Calculated properties

| formula | system | functional | remark | result |
|---|---|---|---|---|
| reaction Ti(C6H6)2* → Ti(cyclo[CCHCHCHCHCH])(C6H6)* + H* on Si/Ti-terminated Ti5Si3(0001) | - | harmonic transition-state theory on optB88-vdW//rev-vdW-DF2 | the same calculation in rev-vdW-DF2 missed its lab check on barriers; the program warned about an electronic state | log10 k_f(200 °C) in s⁻¹ 12.0; log10 k_f(300 °C) in s⁻¹ 12.2; log10 k_f(400 °C) in s⁻¹ 12.3; log₁₀(k_−1/s⁻¹), reverse step, per site with θ = 1 for each reacting adsorbate, T = 300 °C -10.5; log10 of the fraction of gas-phase collisions with the surface that lead to reaction at 300 °C 0.0 |
| the reaction CH3CH2OH* → CH3CHOH* + H* on Ru(0001) precovered with 3.1 Me-amd per nm² | 1.59 nm² cell, Me-amd: N,N'-dimethylacetamidinate | harmonic transition-state theory on optB88-vdW//rev-vdW-DF2 | the same calculation in rev-vdW-DF2 missed its lab check on clean surfaces' barriers | log10 k_f(200 °C) in s⁻¹ 1.0; log10 k_f(300 °C) in s⁻¹ 2.9; log10 k_f(400 °C) in s⁻¹ 4.3; log₁₀(k_−1/s⁻¹), reverse step, per site with θ = 1 for each reacting adsorbate, T = 300 °C 7.4; log10 of the reactive uptake coefficient at 300 °C, excluding site blocking by the layer -9.0 |
| the reaction CH3OH* → CH3* + OH* on Ir(211) precovered with 1.8 CH2CHCH2 per nm² | 1.09 nm² cell | harmonic transition-state theory on optB88-vdW//rev-vdW-DF2 | the same calculation in rev-vdW-DF2 missed its lab check on clean surfaces' barriers | log10 k_f(200 °C) in s⁻¹ -1.4; log10 k_f(300 °C) in s⁻¹ 1.1; log10 k_f(400 °C) in s⁻¹ 2.9; log₁₀(k_−1/s⁻¹), reverse step, per site with θ = 1 for each reacting adsorbate, T = 300 °C -8.5; log10 of the reactive uptake coefficient at 300 °C, excluding site blocking by the layer -8.8 |
| the reaction Ru(acac)(CO)2* → Ru(acac)(CO)* + CO* on Al/Ru-terminated RuAl(110) | acac: acetylacetonate | harmonic transition-state theory on RPBE//rev-vdW-DF2 | - | log10 k_f(200 °C) in s⁻¹ 2.6; log10 k_f(300 °C) in s⁻¹ 4.3; log10 k_f(400 °C) in s⁻¹ 5.4; log₁₀(k_−1/s⁻¹), reverse step, per site with θ = 1 for each reacting adsorbate, T = 300 °C 3.2 |
| reaction Ta(NH2)Cp(CO)2* → Ta(NH2)Cp(CO)* + CO* on N-terminated ε-TaN(10-11) | - | harmonic transition-state theory on rev-vdW-DF2 | this method missed its lab check on barriers | log10 k_f(200 °C) in s⁻¹ 9.4; log10 k_f(300 °C) in s⁻¹ 10.1; log10 k_f(400 °C) in s⁻¹ 10.5; log₁₀(k_−1/s⁻¹), reverse step, per site with θ = 1 for each reacting adsorbate, T = 300 °C 5.6 |
| surface reaction NiCl2(ads) + BH2(ads) → NiCl(ads) + BH2Cl(ads) on Ni(111) | - | harmonic transition-state theory on optB88-vdW//rev-vdW-DF2 | the same calculation in rev-vdW-DF2 missed its lab check on barriers; only an estimate, as no saddle converged | log10 of the forward rate constant in site⁻¹ s⁻¹ at 200 °C and unit coverages 6.7; log10 of the forward rate constant in site⁻¹ s⁻¹ at 300 °C and unit coverages 7.6; log10 of the forward rate constant in site⁻¹ s⁻¹ at 400 °C and unit coverages 8.3; log₁₀(k_−1/s⁻¹), reverse step, per site with θ = 1 for each reacting adsorbate, T = 300 °C 12.6 |
| the reaction Rh(acac)3* → Rh(acac)2* + acac* on Rh(211) precovered with 11.2 B per nm² | 1.78 nm² cell, acac: acetylacetonate | harmonic transition-state theory on RPBE//rev-vdW-DF2 | the surface itself rearranges; DFT didn't follow the whole path; may be too fast, as any rise to the separated fragments isn't counted; the reactant is unbound in this method, so this means little | log10 k_f(200 °C) in s⁻¹ -5.7; log10 k_f(300 °C) in s⁻¹ -2.4; log10 k_f(400 °C) in s⁻¹ 0.0 |
| reaction SiH2Cl2* → SiH2Cl* + Cl* on Si-terminated MnP-type RhSi(011) (axes b < a < c) precovered with 10.1 F per nm² | slab cell with a surface area of 1.58 nm² | harmonic transition-state theory on r2SCAN+rVV10//rev-vdW-DF2 | the same calculation in rev-vdW-DF2 missed its lab check on clean surfaces' barriers; the surface itself rearranges; the layer rearranges into a lower form than its reference; the layer has a lower arrangement that the search missed; counts from the reactant's rearranged layer; the top may be too high, as its layer is in a higher form than the reactant's; may include a further rebuilding of the surface; only an estimate, as no saddle converged | log10 k_f(200 °C) in s⁻¹ 10.2; log10 k_f(300 °C) in s⁻¹ 10.5; log10 k_f(400 °C) in s⁻¹ 10.8 |
| the reaction TaCl5* → TaCl4* + Cl* on Al-terminated Al3Ta(110) precovered with 5.0 C2H5 per nm² | 1.4 nm² cell | harmonic transition-state theory on RPBE//rev-vdW-DF2 | the layer rearranges into a higher form than its reference, and a lower one may exist; no saddle was found on the path; may be too fast, as any rise to the separated fragments isn't counted; the reactant is unbound in this method, so this means little | log10 k_f(200 °C) in s⁻¹ 2.2; log10 k_f(300 °C) in s⁻¹ 4.4; log10 k_f(400 °C) in s⁻¹ 5.9 |
| dissociation of adsorbed AlF2 into AlF* and F* on Al-terminated Ni2Al3(10-11) | - | harmonic transition-state theory on RPBE//rev-vdW-DF2 | - | log10 k_f(200 °C) in s⁻¹ 8.5; log10 k_f(300 °C) in s⁻¹ 9.2; log10 k_f(400 °C) in s⁻¹ 9.7; log₁₀(k_−1/s⁻¹), reverse step, per site with θ = 1 for each reacting adsorbate, T = 300 °C 5.7 |
| surface reaction AlH(CH3)2(ads) → AlH(CH3)(ads) + CH3(ads) on Al/Ni-terminated NiAl(110) with preadsorbed Ni at a coverage of 22.4 nm⁻² | slab cell with a surface area of 0.94 nm² | harmonic transition-state theory on RPBE//rev-vdW-DF2 | the surface itself rearranges; the program warned about an electronic state; the layer rearranges into a higher form than its reference, and a lower one may exist; an adsorbed state may be short-lived; it may split as it lands | log10 k_f(200 °C) in s⁻¹ 3.9; log10 k_f(300 °C) in s⁻¹ 5.5; log10 k_f(400 °C) in s⁻¹ 6.7 |
| MoOBr2* dissociation to MoBr2* and O* on Mo/Si-terminated t-MoSi2(110) | - | harmonic transition-state theory on r2SCAN+rVV10//rev-vdW-DF2 | the same calculation in rev-vdW-DF2 missed its lab check on barriers | log10 k_f(200 °C) in s⁻¹ 3.5; log10 k_f(300 °C) in s⁻¹ 5.2; log10 k_f(400 °C) in s⁻¹ 6.4; log₁₀(k_−1/s⁻¹), reverse step, per site with θ = 1 for each reacting adsorbate, T = 300 °C 7.2 |
| Al(C2H5)3* → Al(C2H5)2* + C2H5* over Al-terminated θ-phase CuAl2(001), hfac precoverage 2.2 nm⁻² | 1.83 nm² cell, hfac: hexafluoroacetylacetonate | harmonic transition-state theory on r2SCAN+rVV10//rev-vdW-DF2 | the same calculation in rev-vdW-DF2 missed its lab check on clean surfaces' barriers; the layer rearranges into a lower form than its reference; the barrier may be too high, as the path starts above the reactants' lowest state; the surface itself rearranges; counts from the reactant's rearranged layer; the top may be too high, as its layer is in a higher form than the reactant's; the search may have missed a lower arrangement of the layer; only an estimate, as no saddle converged; may be too fast, as any rise to the separated fragments isn't counted | log10 k_f(200 °C) in s⁻¹ 7.0; log10 k_f(300 °C) in s⁻¹ 7.7; log10 k_f(400 °C) in s⁻¹ 8.2 |
| reaction Ti(N(CH3)2)4* → Ti(CH3NCH2)(N(CH3)2)3* + H* on Si-terminated C54-TiSi2(111) precovered with 7.7 CH3 per nm² | slab cell with a surface area of 1.82 nm² | harmonic transition-state theory on rev-vdW-DF2 | this method missed its lab check on clean surfaces' barriers; the surface itself rearranges; may be too fast, as any rise to the separated fragments isn't counted | log10 k_f(200 °C) in s⁻¹ -5.5; log10 k_f(300 °C) in s⁻¹ -2.5; log10 k_f(400 °C) in s⁻¹ -0.4; log10 of the reactive uptake coefficient at 300 °C, excluding site blocking by the layer -16.6 |
| reaction Si3H8* → SiH3SiH2* + SiH3* on Si-terminated IrSi(011) (axes b < a < c) precovered with 8.9 Cl per nm² | slab cell with a surface area of 1.57 nm² | harmonic transition-state theory on rev-vdW-DF2 | this method missed its lab check on clean surfaces' barriers; only an estimate, as no saddle converged | log10 k_f(200 °C) in s⁻¹ -14.8; log10 k_f(300 °C) in s⁻¹ -9.8; log10 k_f(400 °C) in s⁻¹ -6.3; log₁₀(k_−1/s⁻¹), reverse step, per site with θ = 1 for each reacting adsorbate, T = 300 °C -25.3; log10 of the reactive uptake coefficient at 300 °C, excluding site blocking by the layer -22.8 |
| reaction Cu(hfac)(cod)* + O* → Cu(hfac)* + cyclo[CH(O)CH2CH2CHCHCH2CH2CH]* on Cu(111) | cod: 1,5-cyclooctadiene, hfac: hexafluoroacetylacetonate | harmonic transition-state theory on optB88-vdW//rev-vdW-DF2 | the same calculation in rev-vdW-DF2 missed its lab check on barriers; the saddle is only one stage's, and another may be higher; the barrier may be far too high, as the path may not begin at the reactant's lowest pose; DFT didn't follow the whole path | log10 of the forward rate constant in site⁻¹ s⁻¹ at 200 °C and unit coverages -0.8; log10 of the forward rate constant in site⁻¹ s⁻¹ at 300 °C and unit coverages 1.4; log10 of the forward rate constant in site⁻¹ s⁻¹ at 400 °C and unit coverages 2.9; log₁₀(k_−1/s⁻¹), reverse step, per site with θ = 1 for each reacting adsorbate, T = 300 °C 4.4 |
| the reaction MoCp(CO)2(NO)* + O* → MoCp(CO)(NO)* + CO2* on Mo(110) precovered with 4.6 O per nm² | 1.75 nm² cell | harmonic transition-state theory on RPBE//rev-vdW-DF2 | the barrier may be too high, as the path starts above the reactants' lowest state; may be too fast, as any rise to the separated fragments isn't counted | log10 of the forward rate constant in site⁻¹ s⁻¹ at 200 °C and unit coverages -19.7; log10 of the forward rate constant in site⁻¹ s⁻¹ at 300 °C and unit coverages -13.9; log10 of the forward rate constant in site⁻¹ s⁻¹ at 400 °C and unit coverages -9.9 |
| SiIN(C(CH3)(NCH(CH3)2))(CH(CH3)2)* → SiN(C(CH3)(NCH(CH3)2))(CH(CH3)2)* + I* on the Co/Si-terminated CoSi2(110) surface | - | harmonic transition-state theory on r2SCAN+rVV10//rev-vdW-DF2 | the same calculation in rev-vdW-DF2 missed its lab check on barriers; the barrier may be too low, as DFT didn't follow the whole path | log10 k_f(200 °C) in s⁻¹ 9.9; log10 k_f(300 °C) in s⁻¹ 10.4; log10 k_f(400 °C) in s⁻¹ 10.8; log₁₀(k_−1/s⁻¹), reverse step, per site with θ = 1 for each reacting adsorbate, T = 300 °C 0.3 |
| the reaction Si2H6* → SiH3SiH2* + H* on Si-terminated Mo3Si(110) precovered with 8.9 Cl per nm² | 1.35 nm² cell | harmonic transition-state theory on RPBE//rev-vdW-DF2 | an adsorbed state may be short-lived; the layer rearranges into a higher form than its reference, and a lower one may exist; no saddle, and the path may rise further; the reactant is unbound in this method, so this means little | log10 k_f(200 °C) in s⁻¹ -12.2; log10 k_f(300 °C) in s⁻¹ -8.3; log10 k_f(400 °C) in s⁻¹ -5.6 |
| reaction TiCpCl3* → TiCpCl2* + Cl* on Al-terminated γ-TiAl(110) precovered with 7.3 CH3 per nm² | slab cell with a surface area of 1.37 nm² | harmonic transition-state theory on rev-vdW-DF2 | this method missed its lab check on clean surfaces' barriers; the surface itself rearranges; the layer rearranges into a lower form than its reference; counts from the reactant's rearranged layer; may be too fast, as any rise to the separated fragments isn't counted | log10 k_f(200 °C) in s⁻¹ -0.3; log10 k_f(300 °C) in s⁻¹ 1.8; log10 k_f(400 °C) in s⁻¹ 3.3 |
| reaction Al(MeCp)I2* → Al(MeCp)I* + I* on Al-terminated D023-ZrAl3(110) | - | harmonic transition-state theory on r2SCAN+rVV10//rev-vdW-DF2 | the same calculation in rev-vdW-DF2 missed its lab check on barriers | log10 k_f(200 °C) in s⁻¹ 11.2; log10 k_f(300 °C) in s⁻¹ 11.5; log10 k_f(400 °C) in s⁻¹ 11.7; log₁₀(k_−1/s⁻¹), reverse step, per site with θ = 1 for each reacting adsorbate, T = 300 °C 8.0; log10 of the fraction of gas-phase collisions with the surface that lead to reaction at 300 °C 0.0 |
| dissociation of adsorbed SiBrCH3 into SiCH3* and Br* on Si-terminated Mo5Si3(110) | - | harmonic transition-state theory on rev-vdW-DF2 | this method missed its lab check on barriers | log10 k_f(200 °C) in s⁻¹ 7.4; log10 k_f(300 °C) in s⁻¹ 8.3; log10 k_f(400 °C) in s⁻¹ 8.9; log₁₀(k_−1/s⁻¹), reverse step, per site with θ = 1 for each reacting adsorbate, T = 300 °C 3.6 |
| the reaction SiH4* → SiH3* + H* on Si-terminated PtSi(011) (axes b < a < c) precovered with 3.8 CH2CHCH2 per nm² | 1.58 nm² cell | harmonic transition-state theory on r2SCAN+rVV10//rev-vdW-DF2 | the same calculation in rev-vdW-DF2 missed its lab check on clean surfaces' barriers; the barrier may be too low, as DFT didn't follow the whole path | log10 k_f(200 °C) in s⁻¹ 4.7; log10 k_f(300 °C) in s⁻¹ 5.7; log10 k_f(400 °C) in s⁻¹ 6.3; log₁₀(k_−1/s⁻¹), reverse step, per site with θ = 1 for each reacting adsorbate, T = 300 °C 2.8; log10 of the reactive uptake coefficient at 300 °C, excluding site blocking by the layer -6.1 |
| the reaction CHC* → C2* + H* on Al/Rh-terminated RhAl(110) precovered with 15.8 Al per nm² | 1.01 nm² cell | harmonic transition-state theory on r2SCAN+rVV10//rev-vdW-DF2 | the same calculation in rev-vdW-DF2 missed its lab check on clean surfaces' barriers; the surface itself rearranges; an adsorbed state may be short-lived | log10 k_f(200 °C) in s⁻¹ 1.3; log10 k_f(300 °C) in s⁻¹ 3.4; log10 k_f(400 °C) in s⁻¹ 4.9 |
| reaction Al(C2H5)2(EtCp)* → Al(C2H5)(EtCp)* + C2H5* on Al/Co-terminated CoAl(110) | - | harmonic transition-state theory on optB88-vdW//rev-vdW-DF2 | the same calculation in rev-vdW-DF2 missed its lab check on barriers; an adsorbate's ring lies on the surface, and has nearly left its metal | log10 k_f(200 °C) in s⁻¹ 12.2; log10 k_f(300 °C) in s⁻¹ 12.3; log10 k_f(400 °C) in s⁻¹ 12.3 |
| reaction SiH2Cl2* → SiH2Cl* + Cl* on Si-terminated NbSi2(10-12) precovered with 9.1 Cl per nm² | slab cell with a surface area of 1.53 nm² | harmonic transition-state theory on r2SCAN+rVV10//rev-vdW-DF2 | the same calculation in rev-vdW-DF2 missed its lab check on clean surfaces' barriers; the surface itself rearranges; the layer rearranges into a lower form than its reference; an adsorbed state may be short-lived; it may split as it lands; the layer has a lower arrangement that the search missed; counts from the reactant's rearranged layer; the top may be too high, as its layer is in a higher form than the reactant's; the search may have missed a lower arrangement of the layer; may include a further rebuilding of the surface; only an estimate, as no saddle converged | log10 k_f(200 °C) in s⁻¹ -10.1; log10 k_f(300 °C) in s⁻¹ -6.5; log10 k_f(400 °C) in s⁻¹ -4.1 |
| SiH3N(CH3)2* → SiH2N(CH3)2* + H* over Si-terminated NiSi2(111) in the presence of 3.5 N(CH3)2 per nm² | slab cell with a surface area of 1.15 nm² | harmonic transition-state theory on rev-vdW-DF2 | this method missed its lab check on clean surfaces' barriers; may be too fast, as any rise to the separated fragments isn't counted | log10 k_f(200 °C) in s⁻¹ 2.5; log10 k_f(300 °C) in s⁻¹ 3.9; log10 k_f(400 °C) in s⁻¹ 4.9; log10 of the reactive uptake coefficient at 300 °C, excluding site blocking by the layer -8.4 |
| reaction Si3H8* → SiH3SiH2* + SiH3* on Ru/Si-terminated CsCl-type RuSi(110) precovered with 3.1 PF3 per nm² | slab cell with a surface area of 0.97 nm² | harmonic transition-state theory on r2SCAN+rVV10//rev-vdW-DF2 | the same calculation in rev-vdW-DF2 missed its lab check on clean surfaces' barriers; an adsorbate has partly split; it may split as it lands; the saddle has no imaginary mode on a rigid slab; the barrier may be too low, as DFT didn't follow the whole path | log10 k_f(200 °C) in s⁻¹ 0.7; log10 k_f(300 °C) in s⁻¹ 2.7; log10 k_f(400 °C) in s⁻¹ 4.2 |
| Co(CO)4* ⟶ Co(CO)3* + CO* on Co/Si-terminated CoSi(100) with a CH3 areal density of 5.1 per nm² | slab cell with a surface area of 1.17 nm² | harmonic transition-state theory on r2SCAN+rVV10//rev-vdW-DF2 | the same calculation in rev-vdW-DF2 missed its lab check on clean surfaces' barriers; a pose with a barely broken bond is lower; an adsorbed state may be short-lived; it may split as it lands; the barrier may be too low, as DFT didn't follow the whole path; no saddle was found on the path; the slab's lower magnetic state isn't used; may be too fast, as any rise to the separated fragments isn't counted | log10 k_f(200 °C) in s⁻¹ 13.0; log10 k_f(300 °C) in s⁻¹ 13.1; log10 k_f(400 °C) in s⁻¹ 13.1 |
| reaction Hf(N(CH3)2)3(NH2)* → Hf(N(CH3)2)3(NH)* + H* on Hf/N-terminated HfN(100) | - | harmonic transition-state theory on r2SCAN+rVV10//rev-vdW-DF2 | the same calculation in rev-vdW-DF2 missed its lab check on barriers | log10 k_f(200 °C) in s⁻¹ 1.3; log10 k_f(300 °C) in s⁻¹ 3.4; log10 k_f(400 °C) in s⁻¹ 4.9; log₁₀(k_−1/s⁻¹), reverse step, per site with θ = 1 for each reacting adsorbate, T = 300 °C -4.7 |
| AlH3I* + Cu* → AlH2I* + CuH* step on Al/Cu-terminated η2-phase CuAl(001) in the b < c < a axis setting | - | harmonic transition-state theory on r2SCAN+rVV10//rev-vdW-DF2 | the same calculation in rev-vdW-DF2 missed its lab check on barriers; the saddle is only one stage's, and another may be higher; DFT didn't follow the whole path | log10 of the forward rate constant in site⁻¹ s⁻¹ at 200 °C and unit coverages 9.5; log10 of the forward rate constant in site⁻¹ s⁻¹ at 300 °C and unit coverages 10.2; log10 of the forward rate constant in site⁻¹ s⁻¹ at 400 °C and unit coverages 10.7; log₁₀(k_−1/s⁻¹), reverse step, per site with θ = 1 for each reacting adsorbate, T = 300 °C 6.4 |
| the reaction Al(CH3)2Cl* → Al(CH3)2* + Cl* on Al/Sc-terminated Al3Sc(111) precovered with 4.3 N(CH3)2 per nm² | 1.16 nm² cell | harmonic transition-state theory on r2SCAN+rVV10//rev-vdW-DF2 | the same calculation in rev-vdW-DF2 missed its lab check on clean surfaces' barriers; the surface itself rearranges; the layer rearranges into a higher form than its reference, and a lower one may exist; an adsorbed state may be short-lived; the barrier may be far too high, as the path may not begin at the reactant's lowest pose; a lower path, on which other bonds change too, may exist; may be too fast, as any rise to the separated fragments isn't counted | log10 k_f(200 °C) in s⁻¹ -2.9; log10 k_f(300 °C) in s⁻¹ -0.3; log10 k_f(400 °C) in s⁻¹ 1.6 |